| compound | symmetry | theory | result |
|---|---|---|---|
| tetragonal Nb2Ir2InSb | I-42d | DFT (PBE) | volume 20.2 Å³/atom |
| tetragonal barium fluorogermanate | P42/mcm | DFT (r2SCAN) | magnetic moment 0.00 μB/atom |